Crystal & Space group & Functional & Result & lab value \\
\hline
Tl₂ScInTe₄ (thallium scandium indium telluride) & I4̄2m & r2SCAN+rVV10 & density 6.81 g cm⁻³; E_hull (compound itself excluded from the hull) 78 meV atom⁻¹; cohesion energy 3.40 eV atom⁻¹ & - \\
Ti-Co-Au-In compound TiCoAuIn & P4/nmm & r²SCAN & density 10.82 g cm⁻³; E_hull (compound itself excluded from the hull) 59 meV atom⁻¹; cohesion energy 4.12 eV atom⁻¹; electronic DOS g(E_F) 0.35 per eV per atom & - \\
KTlCl₄ (potassium thallium chloride) & I4̄ & r2SCAN+rVV10 & density 3.58 g cm⁻³; cohesion energy 2.79 eV atom⁻¹ & - \\
Na2HgGeSe4 & I-4 & r2SCAN+rVV10 & density 4.71 g cm⁻³; E_hull (compound itself excluded from the hull) 36 meV atom⁻¹; cohesion energy 2.93 eV atom⁻¹ & - \\
Mg2MnPI3 & Pmm2 & r²SCAN & density 3.66 g cm⁻³; cohesion energy 2.95 eV atom⁻¹ & - \\
KBF₄ & Pnma & r²SCAN & density 2.10 g cm⁻³; cohesion energy 4.99 eV atom⁻¹ & density = 2.505 g/cm³ (293 K) \\
RbNaP2O6 & C2 & r²SCAN & density 2.83 g cm⁻³; E_hull (compound itself excluded from the hull) 20 meV atom⁻¹; cohesion energy 4.96 eV atom⁻¹ & - \\
Sr₄Cr₅O₉ (strontium chromium oxide) & Cmmm & r2SCAN+rVV10 & density 5.21 g cm⁻³; cohesion energy 5.40 eV atom⁻¹ & - \\